Computed values

formula  case  theory  remark  result
substitutionally doped 2H-MoS₂ (P63/mmc, I on S, site fraction 6.25%, N_I = 2.3×10²¹ cm⁻³)  neutral dopants periodically arranged in the layered bulk, cell fixed to the undoped r2SCAN+rVV10 one, spin-orbit interaction omitted  TASK on r2SCAN+rVV10 geometries  not checked against measurements; its carriers are neither clearly free nor bound  impurity scattering potential for electrons (rms matrix element times cell volume) at q = 1.14 Å⁻¹ and 0.02 eV from the conduction band edge 45 eV Å³
R3m-phase InGaZnO₄ doped on the O site at Br/(Br + O) = 2.78 at.% (1.4×10²¹ Br atoms/cm³)  Ga, Zn in separate layers, ordered array of neutral dopants, site adjacent to 1 Ga and 3 Zn atoms, undoped-host r2SCAN cell, site point group Cs, SOC off  DFT-r2SCAN  not checked against measurements  impurity scattering potential for electrons (rms matrix element times cell volume) at q = 0.73 Å⁻¹ and 1.51 eV from the conduction band edge 24 eV Å³
GaAlAs2 (P-4m2) with S on 1.56% of the As sites (3.4×10²⁰ cm⁻³)  ordered alloy, periodic array of neutral dopants, at the undoped r2SCAN lattice, no spin-orbit coupling  LAK on r2SCAN geometries  not checked against measurements  impurity scattering potential for electrons (rms matrix element times cell volume) at q = 1.11 Å⁻¹ and 0.00 eV from the conduction band edge 150 eV Å³
Cl_O-doped TiO₂ anatase (I41/amd) at 1.56% O-site occupancy (9.1×10^20 cm^-3)  supercell with periodic neutral dopants, lattice constants from r2SCAN for the undoped host, m site, no spin-orbit  TASK on r2SCAN geometries  not checked against measurements; another form is close in energy, and other methods may prefer it  impurity scattering potential for electrons (rms matrix element times cell volume) at q = 0.66 Å⁻¹ and 0.12 eV from the conduction band edge 28 eV Å³